First-principles data

With LDA, we obtain for Pd$_{5}$Ag (No. 123) a near-Fermi-level density of states (DOS, window half-width ≈ 0.2 eV) of 1.590 states/eV per atom.
Calculations on Sb$_{2}$SnSe$_{5}$ (No. 1) with r2SCAN+D3(BJ) yield a longest center-to-vertex distance in the Sn coordination polyhedron of 2.564 Å.